DFT results

| compound | symmetry | system | method | remark | result | lab value |
|---|---|---|---|---|---|---|
| Ti2PbSrO6 | Pmm2, no. 25 | - | PET-OMat-S (machine-learned potential) | doubtful: it relaxed to a cell whose proportions differ from the given one's by over 8% | G_H 42.13 GPa; Hill-averaged Young's modulus 102.8 GPa; Poisson's ratio (Voigt–Reuss–Hill average) 0.220; polycrystalline longitudinal sound velocity 4.490 km s⁻¹; aggregate shear-wave velocity V_S 2.692 km s⁻¹; Debye temperature derived from elastic moduli 368.8 K | - |
| arsenopyrite-type FeAsTe | - | -1% uniaxial strain parallel to [010] | DFT-LDA | - | strain energy 1.722 meV atom⁻¹; uniaxial stress (tension positive) -3.187 GPa | - |
| HgYCsBr6 | P312, no. 149 | - | DFT-LDA | doubtful: it relaxed to a cell whose proportions differ from the given one's by over 8%; without LO-TO splitting | top zone-centre optical mode 205 cm^-1 | - |
| LaLuO3 | P-6m2 | - | SOGGA | - | calculated electronic band gap 1.74 eV | LaLuO3 (perovskite, Pnma): optical gap 5.6 eV |
| SnCSi6 | Pmm2, no. 25 | - | GFN1-xTB (tight binding) | - | volume per atom 19.5 Å3/atom | - |
| AgSbS | Pnma, no. 62 | - | r2SCANh | - | calculated smallest direct gap 0.845 eV | - |
| Ba2SrB2O6 | R-3m | - | HSE06+BSE | - | index of refraction at 589 nm (excitons included) 1.879 | - |
| Ag4Al | C2/m | on the lattice of Ag4In | r2SCAN meta-GGA | - | nearest-neighbor distance averaged over all atoms 2.893 Å; ⟨d⟩ from the Al site to its 12 NNs 2.940 Å | - |